We ran DFT-r2SCAN on Fe<sub>5</sub>Al<sub>3</sub> (Cmmm, #65) (uniaxial [001] strain of +0.75%) (remark: doubtful: it relaxed to a cell whose proportions differ from the given one's by over 8%) and found that its D(E) averaged from about 0.2 eV below to about 0.2 eV above E<sub>F</sub> is 0.654 states/eV per atom, its spin polarization ratio near the Fermi energy is -42.33 %, its largest local magnetic moment (spin contribution) is 2.772 Bohr magnetons, its total energy per atom referenced to zero strain is 0.311 meV/atom and its uniaxial stress (tension positive) is 1.736 GPa.